Calculated properties

Compound & Case & Theory & Remark & Infrared intensity (per cell, field normal to the surface) [km/mol] \\
\hline
Si(100)-(2×1):H with one H bonded to each Si of every dimer & band of the symmetric C-H stretch of CH3 bonded to Si (3 modes per cell) at the reacting site after the step Si-H* + SiMe3Cl → Si-SiMe3* + HCl, cell covering 1.2 square nanometres & rev-vdW-DF2 & not checked against measurements; the product may have lower forms & 10 \\
hydroxylated α-cristobalite SiO$_2$(101) (single silanols, 4.9 OH/nm²) & band of the O-H stretch of weakly hydrogen-bonded OH bonded to Ga and Si (one mode per cell) at the reacting site before the step Ga-O-H* + HfCl4 → Ga-O-HfCl3* + HCl (earlier: GaMe3 binds at O-H and loses Me as CH4, then H2O replaces the grafted group's Me with OH, releasing CH4 (twice)), cell covering 1.6 square nanometres & r2SCAN+rVV10 & not checked against measurements & 0.8 \\
adsorbate-free W(110) & band of the antisymmetric Mo-Cl stretch of Cl bonded to Mo and W (one mode per cell) at the reacting site after the step MoCl5 → MoCl4* + Cl*, cell covering 1.1 square nanometres & DFT (PBEsol) & not checked against measurements; the product may have lower forms & 0.0 \\
bare Ru(0001) & band of the antisymmetric N-C stretch of CH3 bonded to N (mixed with the rock of CH3 bonded to N; the higher in wavenumber of 2 such; 4 modes per cell) at the reacting site after the step Ta(NMe2)5 → Ta(NMe2)4* + NMe2*, 1.0 nm² cell & rev-vdW-DF2 & not checked against measurements; the product may have lower forms & 1.7 \\
amorphous InGaZnO4 with 6.9 OH per nm² & band of the bend of OH bonded to two Zn (the higher in wavenumber of 2 such; one mode per cell) at the reacting site after the step O-H* + O-AlMe2* → (O)2AlMe* + CH4 (earlier: AlMe3 monomer binds at O-H and loses Me as CH4), 1.2 nm² cell & DFT (PBEsol) & not checked against measurements; one small patch, and a learned potential made the glass; another conformer than in r2SCAN+rVV10; the product may have lower forms & 1.7 \\
hydroxylated (001) surface of monoclinic ZrO$_2$ with 7.5 bridging OH groups per nm² & band of the O-H stretch of hydrogen-bonded OH bonded to two Zr (3 modes per cell) at the reacting site before the step O-H* + MoO2Cl2 → O-MoO2Cl* + HCl, cell covering 1.1 square nanometres & r2SCAN+rVV10 & not checked against measurements & 14 \\
adsorbate-free Co(0001) & band of the N-H stretch of NH bonded to C and two Co (one mode per cell) at the reacting site after the step aniline → NHPh* + H* (aniline dissociates at a bond to H), cell covering 0.8 square nanometres & rev-vdW-DF2 & not checked against measurements; the product may have lower forms & 1.1 \\
hydroxylated (0001) surface of wurtzite ZnO with 5.6 bridging OH groups per nm² & band of the antisymmetric Si-C stretch of CH3 bonded to Si (mixed with the rock of CH3 bonded to Si; 2 modes per cell) at the reacting site after the step O-H* + SiMe3(NMe2) → O-SiMe3* + HNMe2, cell covering 1.1 square nanometres & r2SCAN+rVV10 & not checked against measurements; the slab has an unscreened polarization field; the product may have lower forms & 0.5 \\
hydroxylated α-Al$_2$O$_3$(0001) slab bearing 15.3 bridging OH per square nanometer of surface & band of the O-H stretch of hydrogen-bonded OH bonded to two Al (the higher in wavenumber of 2 such; one mode per cell) at the reacting site before the step O-SiMe3* + AlMe3 → O-AlMe2* + SiMe4 (earlier: SiMe3(NMe2) binds at O-H and loses NMe2 as HNMe2), cell covering 1.4 square nanometres & r2SCAN+rVV10 & not checked against measurements & 140 \\
bare Ir(111) & band of the skeletal bend at N bonded to two C and two Ir (mixed with the antisymmetric Ir-N stretch of N bonded to two C and two Ir; skeletal bend at Ir bonded to 9 Ir and N; the 2nd highest in wavenumber of 3 such; one mode per cell) at the reacting site before the step NMe2* + H* → HNMe2 (earlier: HNMe2 dissociates at a bond to H), 1.0 nm² cell & r2SCAN+rVV10 & not checked against measurements & 0.0 \\
zinc-blende ZnS(110) with 1 ML of H$_2$S (one per surface Zn), one-third dissociated into SH and H & band of the bend of SH bonded to Hf and Zn (the 4th highest in wavenumber of 4 such; one mode per cell) at the reacting site after the step S-H* + HfCl4 → S-HfCl3* + HCl, cell covering 1.2 square nanometres & r2SCAN+rVV10 & not checked against measurements; the product may have lower forms; less sure, as it couples to atoms that were held & 1.0 \\
bare Al(111) & band of the symmetric C-H stretch of CH3 bonded to C (2 modes per cell) at the reacting site after the step Ru(dmbd)(CO)3 → Ru(dmbd)(CO)2* + CO* (dmbd = 2,3-dimethylbutadiene), 1.1 nm² cell & rev-vdW-DF2 & not checked against measurements; the product may have lower forms & 6.9 \\